Simulation summary

1. reaction Sc(N(CH3)2)3* + H* → Sc(N(CH3)2)2* + HN(CH3)2* on Al/Sc-terminated Al3Sc(111): rev-vdW-DF2 (remark: the saddle is only one stage's, and another may be higher; DFT didn't follow the whole path) breaking Sc-N bond distance at the TS 2.13 angstrom, transition-state N–H distance for the bond being formed 1.54 angstrom, magnitude of the imaginary vibrational wavenumber at the saddle point, slab kept rigid 1045 cm⁻¹, net QTAIM charge on the adsorbate in the transition state -0.51 e, zero-point energy correction to the forward activation energy -0.03 eV